First-principles data

[GGA-PBE] orthorhombic Si2TiV (#65): volume = 13.8 Å³ per atom
[PBEsol+D3] MgZnO2 (R-3m), +2% uniaxial strain along [0001], other dimensions held: energy relative to the unstrained cell = 3.815 meV/atom, uniaxial stress, positive in tension = 6.334 GPa